Calculated properties

At the r2SCAN level, the (001) surface of Sn2Ge (space group C2/m) shows a workfunction of 4.25 eV.
According to r2SCAN+rVV10, the (60-1) surface of Sn3GaSb (space group C2/m) has a workfunction of 4.45 eV.
According to r2SCAN, the (010) surface of CoAuO2 (space group Cmmm) has a workfunction of 5.16 eV.
At the r2SCAN level, the (10-11) surface of ErNi4B (space group P6/mmm) (no spin) shows a workfunction of 3.85 eV.
According to r2SCAN, the (100) surface of Ru4O9 (space group C2/c) has a workfunction of 6.53 eV.
According to r2SCAN+rVV10, the (11-20) surface of AgMoAsS (space group P3m1) has a workfunction of 4.69 eV.
According to PBEsol, the (100) surface of Rh5NiMg2Si2 (space group P4/mbm) has a workfunction of 4.13 eV.
At the r2SCAN level, the (10-10) surface of WBeN2 (space group P63mc) shows a workfunction of 4.14 eV.
At the r2SCAN level, the (101) surface of CuAu-I-type platinum manganese shows a workfunction of 4.92 eV.
At the r2SCAN+rVV10 level, the (111) surface of plumbic oxide (space group Fm-3m) shows a workfunction of 7.19 eV.
According to r2SCAN, the (100) surface of InCo2Ti2 (space group P4/mbm) has a workfunction of 3.87 eV.
According to r2SCAN, the (101) surface of Fe6Ta2C (space group I4/mmm) has a workfunction of 3.91 eV.
At the r2SCAN level, the (113) surface of Fe3MnV4 (space group P4/mmm) shows a workfunction of 3.80 eV.
At the r2SCAN+rVV10 level, the (0001) surface of 1T-vanadium(IV) sulfide (space group P-3m1) shows a workfunction of 5.76 eV.
At the r2SCAN level, the (21-31) surface of ZnCr2 (space group P-3m1) shows a workfunction of 3.84 eV.
At the r2SCAN level, the (421) surface of Ga3Mn4Ge (space group P4/mmm) shows a workfunction of 4.31 eV.
According to r2SCAN, the (100) surface of W4Si3 (space group I-43d) has a workfunction of 4.68 eV.
According to r2SCAN, the (112) surface of PtIr3Mn2Cr2 (space group P-4m2) has a workfunction of 4.84 eV.
According to r2SCAN, the (310) surface of Sn2Ni4Lu (space group I4/mcm) (spin-paired calculation) has a workfunction of 4.32 eV.
According to r2SCAN, the (11-20) surface of Al6CuPd3Fe2 (space group P-3m1) has a workfunction of 4.77 eV.
According to r2SCAN+rVV10, the (121) surface of Co4Pd (space group I4/m) has a workfunction of 4.97 eV.
According to r2SCAN, the (100) surface of Ti8Ni2CaNaN12 (space group C2/m) has a workfunction of 4.38 eV.
According to r2SCAN+rVV10, the (311) surface of NaCl-type tin(II) selenide has a workfunction of 4.03 eV. As measured, SnSe (Pnma) has a work function of 3.9 eV.
At the r2SCAN level, the (100) surface of Ru3CrO8 (space group Cmmm) shows a workfunction of 5.93 eV.